{"formula": "clean (100) surface of TiN", "case": "surface Ti atom (bonded to 5 N, and to Cl of the adsorbate; level with the adsorbate-free surface's top heavy atom; one of 4 alike) beside intact adsorbed TaCl5, surface coverage 0.86 nm⁻²", "xc": "r2SCAN on r2SCAN+rVV10 geometries", "Bader effective charge of titanium in the ground state [e]": 1.82, "QTAIM charge of Ti in the presence of the core hole, including the hole's charge [e]": 1.45}
{"formula": "rutile (TiO₂)", "case": "V_Ti, charge -4, atom: Ti with 6 O at 1.81 to 2.10 Å, 2.8 Å from the defect", "xc": "r2SCAN", "ground-state partial charge on titanium from Bader analysis [e]": 2.30, "Bader charge difference Δq of Ti (defective minus pristine crystal) [e]": -0.04}
{"formula": "clean C54 TiSi₂(001) surface", "case": "surface Ti atom (bonded to 6 Si, and to O and C of the adsorbate; level with the adsorbate-free surface's top heavy atom) beside reacted CoCp(CO)2 (split into C5H5Co (on Si and Ti), CO (on Ti) and CO (on Si and Ti)), surface coverage 0.64 nm⁻²", "xc": "r2SCAN on r2SCAN+rVV10 geometries", "remark": "the thin slab distorts; the surface is metastable, as it has a lower form; other products may be lower", "Bader effective charge of titanium in the ground state [e]": 1.41, "QTAIM charge of Ti in the presence of the core hole, including the hole's charge [e]": 1.00}
{"formula": "TiN(001)/monoclinic HfO₂(010)/TiN(001) capacitor with excess oxygen (7.5 atoms/nm²)", "case": "Ti atom (bonded to 2 O at 1.87 to 2.01 Å and 5 N at 2.09 to 2.40 Å; in the electrode's outer plane) in a stack", "xc": "r2SCAN", "remark": "one small model of the interface", "Bader atomic charge QB(Ti) in the electronic ground state [e]": 2.11}